Computed values

Within binary-encounter-Bethe (BEB) theory on G0W0 levels//ωB97X-D3(BJ), gaseous RuCp(CO) (name: carbonyl(cyclopentadienyl)ruthenium) (remark: not checked against measurements) is found to have a total electron impact ionisation cross-section at 8 eV of 0.306 Å², a total electron impact ionisation cross-section at 10 eV of 1.43 Å², a total electron impact ionisation cross-section at 12 eV of 2.96 Å², a total electron impact ionisation cross-section at 15 eV of 5.39 Å², a total electron impact ionisation cross-section at 20 eV of 9.97 Å² and a total electron impact ionisation cross-section at 30 eV of 16.4 Å². Within binary-encounter-Bethe (BEB) theory on G0W0 levels//ωB97X-D3(BJ), gaseous Ru(acac)3 (name: tris(acetylacetonato)ruthenium) (remark: not checked against measurements) is found to have a total electron impact ionisation cross-section at 8 eV of 0.204 Å², a total electron impact ionisation cross-section at 10 eV of 1.68 Å², a total electron impact ionisation cross-section at 12 eV of 4.04 Å², a total electron impact ionisation cross-section at 15 eV of 9.23 Å², a total electron impact ionisation cross-section at 20 eV of 21.0 Å² and a total electron impact ionisation cross-section at 30 eV of 38.2 Å². Within binary-encounter-Bethe (BEB) theory on Hartree-Fock orbitals with an ωB97M-V threshold, gaseous HfF (name: hafnium monofluoride) (remark: not checked against measurements; its ionization threshold is unsure) is found to have a total electron impact ionisation cross-section at 8 eV of 0.377 Å², a total electron impact ionisation cross-section at 10 eV of 1.57 Å² and a total electron impact ionisation cross-section at 12 eV of 2.57 Å². gaseous Fe(iPr-amd)2 (name: bis(N,N'-diisopropylacetamidinato)iron) was studied in binary-encounter-Bethe (BEB) theory on G0W0 levels//ωB97X-D3(BJ) (remark: not checked against measurements), where its total electron impact ionisation cross-section at 8 eV equals 0.356 Å², its total electron impact ionisation cross-section at 10 eV equals 1.48 Å², its total electron impact ionisation cross-section at 12 eV equals 3.26 Å², its total electron impact ionisation cross-section at 15 eV equals 9.17 Å², its total electron impact ionisation cross-section at 20 eV equals 22.1 Å² and its total electron impact ionisation cross-section at 30 eV equals 40.9 Å². gaseous In(allyl)2 (name: bis(allyl)indium) was studied in binary-encounter-Bethe (BEB) theory on G0W0 levels//ωB97X-D3(BJ) (remark: not checked against measurements), where its total electron impact ionisation cross-section at 8 eV equals 0.260 Å², its total electron impact ionisation cross-section at 10 eV equals 1.16 Å², its total electron impact ionisation cross-section at 12 eV equals 2.35 Å², its total electron impact ionisation cross-section at 15 eV equals 4.87 Å², its total electron impact ionisation cross-section at 20 eV equals 9.49 Å² and its total electron impact ionisation cross-section at 30 eV equals 16.0 Å². gaseous Ir(dmae) (name: (2-dimethylaminoethoxo)iridium) was studied in binary-encounter-Bethe (BEB) theory on Hartree-Fock orbitals with an ωB97M-V threshold (remark: not checked against measurements), where its total electron impact ionisation cross-section at 8 eV equals 0.709 Å². Within binary-encounter-Bethe (BEB) theory on G0W0 levels//ωB97X-D3(BJ), gaseous HfEtCl2 (name: dichloro(ethyl)hafnium) (remark: not checked against measurements) is found to have a total electron impact ionisation cross-section at 8 eV of 0.0683 Å², a total electron impact ionisation cross-section at 10 eV of 0.391 Å², a total electron impact ionisation cross-section at 12 eV of 0.934 Å², a total electron impact ionisation cross-section at 15 eV of 3.35 Å², a total electron impact ionisation cross-section at 20 eV of 7.74 Å² and a total electron impact ionisation cross-section at 30 eV of 13.3 Å². Within binary-encounter-Bethe (BEB) theory on G0W0 levels//ωB97X-D3(BJ), gaseous Ru(MeCp)H (name: hydrido(methylcyclopentadienyl)ruthenium) (remark: not checked against measurements) is found to have a total electron impact ionisation cross-section at 8 eV of 0.219 Å², a total electron impact ionisation cross-section at 10 eV of 1.43 Å², a total electron impact ionisation cross-section at 12 eV of 3.11 Å², a total electron impact ionisation cross-section at 15 eV of 5.86 Å², a total electron impact ionisation cross-section at 20 eV of 10.7 Å² and a total electron impact ionisation cross-section at 30 eV of 17.3 Å².